| crystal | space group | system | theory | remark | surface energy [J/m²] |
|---|---|---|---|---|---|
| LiF2H | R-3m | (10-10) slab, slab thickness = 4.3 Å | PBEsol+D3(BJ) | - | 0.8 |
| GaCu2Ni3 | P-3m1 | (10-10) slab, slab thickness = 10.3 Å | LDA | doubtful: it includes the strain energy of another functional's geometry | 2.3 |
| CrMo2VN4 | P3m1 | (11-20) slab, slab thickness = 4.2 Å | r²SCAN | - | 2.8 |
| TiIrZn2 | F-43m | (110) surface, 10.8 Å film | r²SCAN+SOC | doubtful: the cell's symmetry or starting geometry may have kept it from a lower structure | 1.7 |
| Y2C | Fd-3m | (0 0 1) slab, slab thickness = 10.2 Å | HSE06 | doubtful: it includes the strain energy of another functional's geometry | 0.9 |
| ZrHfCN | P3m1 | (11-20) slab, slab thickness = 4.8 Å | AM05 | doubtful: it includes the strain energy of another functional's geometry | 3.1 |
| ZnNiAs | P4/nmm | (0 0 1) slab, slab thickness = 11.0 Å | r²SCAN | - | 1.0 |
| NaCsTe | P4/nmm | (1 0 0) slab, slab thickness = 13.1 Å | HSE06 | - | 0.3 |
| NiCo8Fe2Mn | Cmm2 | (0 1 0) slab, slab thickness = 5.2 Å | PBEsol | - | 3.1 |
| MnAgZn | P4/nmm | (110) surface, 3.9 Å film | r²SCAN+rVV10 | - | 1.9 |
| SnIn2Ag2 | P4/mbm | (1 0 1) slab, slab thickness = 9.1 Å | PET-MAD-S 1.6 (machine-learned potential) | - | 0.5 |
| RhNb | P21/m | (0 0 1) slab, slab thickness = 9.7 Å | PET-OMAD-S (machine-learned potential) | - | 2.2 |
| Co6NbTa6 | R-3m | (10-11) slab, slab thickness = 8.4 Å | HSE06 | doubtful: it includes the strain energy of another functional's geometry | 3.3 |
| Au2ScSi | Cmcm | (0 0 1) slab, slab thickness = 3.5 Å | MACE-MPA-0 (machine-learned potential) | - | 1.3 |
| PtZr2Mg | P4mm | (1 1 0) slab, slab thickness = 9.4 Å | EAM (force field) | - | 1.4 |
| MnSnAgTe3 | P21/m | (0 0 1) slab, slab thickness = 9.3 Å | r²SCAN | doubtful: it includes the strain energy of another functional's geometry | 0.0 |
| ordered ScTe0.5S0.5 | P63/mmc | (11-20) slab, slab thickness = 7.6 Å | HSE06 | doubtful: it includes the strain energy of another functional's geometry | 0.9 |
| BaScAu | P4/nmm | (100) surface, 7.2 Å film | r²SCAN | - | 0.8 |
| Bi3Pd4 | I4/mmm | (1 0 1) slab, slab thickness = 7.0 Å | PBEsol | - | 1.0 |
| Au2Cs3Br | P4/mmm | (1 1 0) slab, slab thickness = 11.9 Å | HSE06 | - | 0.1 |
| Hf2CSb | R-3m | (11-20) surface, 5.1 Å film | rev-vdW-DF2 | doubtful: it includes the strain energy of another functional's geometry | 2.0 |
| InPt2Sc | P4/mmm | (1 1 0) slab, slab thickness = 12.1 Å | LDA | doubtful: it includes the strain energy of another functional's geometry | 1.3 |
| InSn3 | P63/mmc | (0001) surface, 5.5 Å film | WC | - | 0.4 |
| ScCuIn | P-62m | (10-10) surface, 6.3 Å film | HISS | doubtful: it includes the strain energy of another functional's geometry | 1.6 |
| ZnAuHf4N2 | P-6m2 | (11-20) slab, slab thickness = 8.0 Å | r²SCAN+SOC | doubtful: it includes the strain energy of another functional's geometry | 1.9 |
| Au2RhY | I-4m2 | (1 0 0) slab, slab thickness = 6.2 Å | HSE06 | doubtful: it includes the strain energy of another functional's geometry | 1.4 |
| Cs4RhO4 | C2/m | (010) surface, 13.2 Å film | r²SCAN+D3(BJ)-ATM | - | 0.6 |
| Sc4ZnC2Bi | P-6m2 | (11-20) slab, slab thickness = 6.7 Å | r²SCAN+rVV10 | doubtful: it includes the strain energy of another functional's geometry | 1.4 |
| CoRuMgSi | F-43m | (1 1 0) slab, slab thickness = 6.2 Å | BEEF-vdW | doubtful: it includes the strain energy of another functional's geometry | 1.7 |
| Co3Si | Pmmn | (100) surface, 5.9 Å film | PET-OMat-S (machine-learned potential) | - | 1.9 |
| Zn2Pd6B | Fm-3m | (1 1 1) slab, slab thickness = 18.3 Å | WC | doubtful: it includes the strain energy of another functional's geometry | 1.6 |
| Al5Co4Ta | P4/mmm | (1 1 0) slab, slab thickness = 8.0 Å | r²SCAN | - | 2.4 |